w-AlN, migration of the Zn$_\text{Al}$–V$_\text{Al}$ pair, path: the lowest for long-range travel within one plane, charge -4 | HSE (remark: the pair may not be bound; a rival form or path lies close; not checked against measurements) | lowest principal value of the saddle's elastic dipole less the ground state's orientation average (positive if it expands the crystal): -12.3 eV | middle principal value of the saddle's elastic dipole less the ground state's orientation average (positive if it expands the crystal): -0.3 eV | highest principal value of the saddle's elastic dipole less the ground state's orientation average (positive if it expands the crystal): 4.4 eV
4H-SiC (P6$_{3}$mc, hexagonal), migration of the B$_\text{C}$–V$_\text{C}$ pair, path: the lowest for long-range travel within one plane, charge -1 | GGA-PBEsol (remark: a rival form or path lies close; not checked against measurements) | lowest principal value of the saddle's elastic dipole less the ground state's orientation average (positive if it expands the crystal): -11.8 eV | middle principal value of the saddle's elastic dipole less the ground state's orientation average (positive if it expands the crystal): -10.5 eV | highest principal value of the saddle's elastic dipole less the ground state's orientation average (positive if it expands the crystal): 28.3 eV
θ-Al$_{2}$O$_{3}$ (C2/m, monoclinic), migration of the F$_\text{O}$–V$_\text{O}$ pair, path: the lowest for long-range travel along one line, charge +1 | HSE (remark: not checked against measurements) | lowest principal value of the saddle's elastic dipole less the ground state's orientation average (positive if it expands the crystal): -1.3 eV | middle principal value of the saddle's elastic dipole less the ground state's orientation average (positive if it expands the crystal): 4.6 eV | highest principal value of the saddle's elastic dipole less the ground state's orientation average (positive if it expands the crystal): 9.7 eV
monoclinic ZrO$_{2}$ (P2$_{1}$/c, monoclinic), migration of the F$_\text{O}$–V$_\text{O}$ pair, path: the lowest for long-range travel within one plane, charge +3 | r²SCAN (remark: the pair may not be bound; a rival form or path lies close; not checked against measurements) | lowest principal value of the saddle's elastic dipole less the ground state's orientation average (positive if it expands the crystal): -8.3 eV | middle principal value of the saddle's elastic dipole less the ground state's orientation average (positive if it expands the crystal): -1.8 eV | highest principal value of the saddle's elastic dipole less the ground state's orientation average (positive if it expands the crystal): 1.6 eV